Simulation summary

Within HSE06 + one-dimensional multiphonon theory, Ag on Si's site in 4H-SiC (space group P63mc) (on the hexagonal site of Si, net spin 2 μB at charge +1 and 3 μB at charge 0) (remark: such values missed their lab check badly, and real capture can be far faster) is found to have a direct non-radiative multiphonon capture cross-section for holes at 300 K, defect initially in charge state 0 of 6.9e-15 cm², a direct non-radiative multiphonon capture cross-section for holes at 150 K, defect initially in charge state 0 of 9.2e-15 cm², a direct non-radiative multiphonon capture cross-section for holes at 450 K, defect initially in charge state 0 of 5.9e-15 cm², a nonradiative hole capture coefficient at 300 K, direct multiphonon emission, for a centre initially in charge state 0 of 6.3e-08 cm³/s and an activation energy of the hole capture cross section near 300 K for charge state 0 of -0.01 eV.
Within r2SCAN+rVV10, the reaction Hf* + F* + SiH4(g) → HfH* + SiH3F(g) at the added Hf atom (originally bonded to 6 F) on HfF4(100) with one added HfF4 unit (1.52 nm² cell) (remark: not checked against measurements) is found to have a reaction energy of the ligand's uptake of 0.85 eV.